crystal, space group, system, theory, remark, result
a-Si3N4 with 4.3 NH2/nm² and 4.3 NH/nm², -, "reaction [CHO2]* + MoCl5 → Cl* + [CHO2]MoCl4 at a full inhibitor layer of HCOOH (bound by HCOOH + NH2* → CHO2* + NH3; 4.3 per nm²), supercell area 1.16 nm², p_gas = 10 Pa", transition-state theory on r2SCAN+rVV10, not checked against measurements; its edge-sharing tetrahedra may be unusually reactive; one patch of a glass that a learned potential made; the slab has a lower form; with estimated vibrations, "log10 of the attempt frequency for reaction from the adsorbed state in s⁻¹ at 400 °C 13.2; log10 of the surface reaction rate constant relative to the adsorbed state, k in s⁻¹, T = 400 °C -4.0"
the reaction iPr-dad* → CH3CH(CH3)NCHCHNC(CH3)CH3* + H* on Al/Ni-terminated NiAl(110), -, "iPr-dad: 1,4-diisopropyl-1,4-diazabutadiene", RPBE//rev-vdW-DF2, not checked against measurements, reaction energy at infinite separation of the adsorbed species 0.23 eV
H-terminated Si(110) except at the reaction site, -, "reaction CH3* + H* → CH4(g) (recombinative desorption) at two bonded surface atoms (Ge-CH3 and Ge-H), lateral cell area of 1.25 nm²", HSE06-D3(BJ)//r2SCAN+rVV10, r2SCAN+rVV10 missed its lab check on barriers, energy barrier measured from the start of the path 2.67 eV; reverse reaction barrier relative to the adsorbed product state 1.74 eV
alpha-quartz SiO2, P3221, "Ge on Si's site next to interstitial O, charge 0, C1 symmetry, local vibrational mode: the only one, an asymmetric O-O-Si stretch, in a phonon gap", PBEsol at r2SCAN's lattice, "its lab check passed, but had no case like this", ω_harm 956 cm⁻¹